First-principles data

Crystal; Space group; Theory; Remark; ΔE relative to Pcca [meV atom⁻¹]
LiHS; Ama2; MS2; doubtful: it includes the strain energy of another functional's geometry; 0.140